{"compound": "HfZrO4", "space_group": "Pc", "system": "defect pair of magnesium incorporated on the hafnium sublattice and tungsten incorporated on the hafnium sublattice (MgHf–WHf), polar orthorhombic phase, Hf and Zr in alternate (001) planes, charge -1, spin 1/2, about C1 symmetry, nucleus: O with 2 Zr at 2.13 to 2.22 Å, 1 W at 2.15 Å and 1 Mg at 2.16 Å, 2.15 Å from the atom with the most spin", "method": "PBEsol on HSE06 geometries", "¹⁷O hyperfine coupling (Axx + Ayy + Azz)/3 [MHz]": 0.23, "anisotropic ¹⁷O hyperfine coupling constant b (A∥ = a + 2b) [MHz]": -4.32, "Voronoi atomic spin population ρ [electrons]": 0.035}